[r²SCAN] MnPd9Ag2 (P4/mmm, No. 123): intraband plasma frequency = 5.41 eV, √⟨v_F²⟩ = 4.42 ×10⁵ m/s, λ × ρ0 = 9.47 ×10⁻¹⁶ Ω m², minimum plasma energy ħω_p = 5.24 eV, highest plasma frequency ωp in any direction = 5.50 eV, best-axis ρλ = 9.43 ×10⁻¹⁶ Ω m²
[r²SCAN] CsNaPuF6 (P-31c, No. 163): Js = 0.23 T